Crystal	Symmetry	System	Functional	Remark	Result
Mn3Co4Al	Cmcm, no. 63	-	r²SCAN	-	DOS within ~0.4 eV of EF 0.688 states/eV per atom; spin polarisation near the Fermi level 44.26 %; highest spin magnetic moment among all atomic sites 3.070 μB; E − E(I4/mmm ordering) -5.576 meV per atom
RhFeBi2O8	Cmmm, no. 65	-	GGA-PBEsol	-	DOS within ~0.4 eV of EF 0.589 states/eV per atom; spin polarisation near the Fermi level -5.55 %; highest spin magnetic moment among all atomic sites 1.835 μB
V7Pd9	I4/mmm, no. 139	at the lattice parameters of Mn7Pd9	r²SCAN	-	DOS within ~0.4 eV of EF 1.259 states/eV per atom
VIn3O6	R3, no. 146	ferromagnetic	r²SCAN	doubtful: the average over energy may be far from the value at the Fermi level itself, and can even change the other way	DOS within ~0.4 eV of EF 0.196 states/eV per atom
NpAlGa	P6/mmm, no. 191	P6/mmm-ordered, unlike-pair fraction 20%	GGA-PBEsol	-	DOS within ~0.4 eV of EF 1.593 states/eV per atom; spin polarisation near the Fermi level 38.53 %; highest spin magnetic moment among all atomic sites 3.295 μB
Mn3Al2B2	Cmmm, no. 65	NSP calculation	GGA-PBEsol	-	DOS within ~0.4 eV of EF 0.885 states/eV per atom; total energy relative to the ferromagnetically initialized calculation 51.60 meV per Mn atom
WReS2Te2	Cm	-	r2SCAN+D3(BJ)	-	DOS within ~0.4 eV of EF 0.184 states/eV per atom
Hf7SiC2N2	Pmm2, no. 25	-	GGA-PBEsol	-	DOS within ~0.4 eV of EF 0.484 states/eV per atom